Calculated properties

Cmc21 Cs2S3(010) on P2/c ScTaO4(110) by r²SCAN+rVV10 with HSE06 band edges => valence band offset of Cs2S3 with respect to ScTaO4 2.78 eV, conduction band offset of Cs2S3 with respect to ScTaO4 -0.600 eV
film of fcc Pt(100) on orthorhombic RuSb2(010) by r²SCAN+rVV10 (remark: this method failed a lab check: work of separation) => work of separation per unit area 2.98 J/m^2
fcc Pt(111)/hexagonal Al5C3N(0001) interface by r²SCAN+rVV10 with HSE06 band edges (remark: this method failed a lab check: a barrier's change between two metals on one substrate) => n-type Schottky barrier 1.10 eV, p-type Schottky barrier 1.20 eV
MAX-phase Zr2InN(0001)/tetragonal Cu2ZnSiTe4(103) interface by r²SCAN+rVV10 with HSE06 band edges (remark: this method failed a lab check: a barrier's change between two metals on one substrate) => n-type Schottky barrier 0.560 eV, p-type Schottky barrier 0.319 eV
film of cubic BeS(111)B on hexagonal Al5C3N(0001) by r²SCAN+rVV10 => work of separation per unit area 2.10 J/m^2, shortest film–substrate distance 1.80 Å, dipole potential step across the interface 1.11 eV
Zr3C2Sb [P6_3/mmc] by DFT (r2SCAN) => bulk modulus B 163 GPa
film of fcc Pt(110) on orthorhombic Pd7Se4(100), lattice match 3 by r²SCAN+rVV10 => work of separation per unit area 2.92 J/m^2, shortest film–substrate distance 2.37 Å, ΔΦ (Pt relative to Pd7Se4) 0.735 eV
InP–ZnxCd1−xSe (x = 0.5) heterointerface, strained to InP (110) by HSE06 with spin–orbit coupling => valence band offset of InP with respect to Zn0.5Cd0.5Se 0.431 eV, calculated energy gap of InP 1.38 eV, calculated energy gap of Zn0.5Cd0.5Se 1.75 eV
film of monoclinic BiSe2(10-1) on tetragonal BaAl2Te4(100) by r²SCAN+rVV10 with HSE06 band edges => valence band offset of BiSe2 with respect to BaAl2Te4 0.0782 eV, conduction band offset of BiSe2 with respect to BaAl2Te4 -0.989 eV
film of cubic Pd3Sn(111) on monoclinic In2Ge2O7(110) by r²SCAN+rVV10 (remark: this method failed a lab check: work of separation) => work of separation per unit area 1.16 J/m^2
CdSe–ZnTe heterointerface, strained to Zn0.5Cd0.5Te (001) by HSE06 with spin–orbit coupling => conduction band offset of ZnTe with respect to CdSe 1.15 eV, valence band offset of CdSe with respect to ZnTe -0.685 eV, calculated energy gap of CdSe 1.25 eV, calculated energy gap of ZnTe 1.71 eV; vs measured: the interface of ZnTe with CdSe: conduction band offset 1.35 eV (ZnTe's edge is the higher, film), valence band offset 0.7 eV (ZnTe's edge is the higher, derived from conduction offset and gaps)
film of cubic CdSe(110) on ferroelectric orthorhombic HfO2(110) by r²SCAN+rVV10 => work of separation per unit area 0.830 J/m^2, shortest film–substrate distance 2.15 Å, dipole potential step across the interface 1.02 eV
film of rhombohedral NaScO2(10-14) on tetragonal SnO2(100), lattice match 3 by r²SCAN+rVV10 with HSE06 band edges => valence band offset of NaScO2 with respect to SnO2 1.27 eV, conduction band offset of NaScO2 with respect to SnO2 4.21 eV
monoclinic CuAl(10-1)/hexagonal CdS(10-10) interface by r²SCAN+rVV10 with HSE06 band edges (remark: this method failed a lab check: a barrier's change between two metals on one substrate) => n-type Schottky barrier 0.366 eV, p-type Schottky barrier 1.83 eV
film of body-centered tetragonal In(001) on monoclinic Nb6C5(021), lattice match 2 by r²SCAN+rVV10 => work of separation per unit area 2.05 J/m^2, shortest film–substrate distance 2.31 Å, ΔΦ (In relative to Nb6C5) 0.705 eV
film of cubic BaZrO3(100) on cubic Sc2O3(100) by r²SCAN+rVV10 with HSE06 band edges => valence band offset of BaZrO3 with respect to Sc2O3 0.294 eV, conduction band offset of BaZrO3 with respect to Sc2O3 -0.712 eV
ML arsenene in contact with Bi(0001) by r²SCAN+rVV10 with HSE06 band edges (remark: this method failed a lab check: a barrier's change between two contacts, against spectra) => n-type Schottky barrier 0.528 eV, p-type Schottky barrier 1.58 eV
Heusler ScCu2Al, (110) face by DFT (r2SCAN) => work function Φ 3.83 eV
film of cubic TiC(100) on tetragonal AuI(001) by r²SCAN+rVV10 (remark: this method failed a lab check: work of separation) => work of separation per unit area 0.391 J/m^2
BiBrTe/PtSe2 heterobilayer by HSE06 with r²SCAN's spin-orbit shift => calculated energy gap of PtSe2 1.74 eV, calculated energy gap of BiBrTe 1.41 eV
amorphous Ta0.7La0.3O1.34N0.57 on 4H-SiC by r²SCAN with hybrid band edges (remark: a learned potential made the glass) => hole barrier height 1.18 eV
film of tetragonal XeF2(101) on tetragonal ZrO2(001) by r²SCAN+rVV10 => work of separation per unit area 0.527 J/m^2, shortest film–substrate distance 2.48 Å, dipole potential step across the interface -0.819 eV
AlAs–In0.4375Al0.3125Ga0.25P heterointerface, strained to GaAs (001) by HSE06 with spin–orbit coupling => conduction band offset of In0.4375Al0.3125Ga0.25P with respect to AlAs 0.0686 eV, valence band offset of AlAs with respect to In0.4375Al0.3125Ga0.25P 0.107 eV, calculated energy gap of AlAs 1.97 eV, calculated energy gap of In0.4375Al0.3125Ga0.25P 2.15 eV
film of tetragonal Ni3P(110) on cubic BaF2(111), lattice match 2 by r²SCAN+rVV10 (remark: this method failed a lab check: work of separation) => work of separation per unit area 0.536 J/m^2